We ran HSE06 ΔSCF on r2SCAN+rVV10 geometries on a surface Zn atom (bonded to 3 O, and to N of the adsorbate; 1.6 Å below the adsorbate-free surface's top heavy atom) beside intact adsorbed NH3 on bare a-InGaZnO$_4$ surface (θ = 0.86 nm⁻²) (remark: its lab check passed, but had no case like this; one small patch, and a learned potential made the glass) and found that its Zn 2p3/2 chemical shift referenced to the substrate's own Zn 2p3/2 line is 0.36 eV.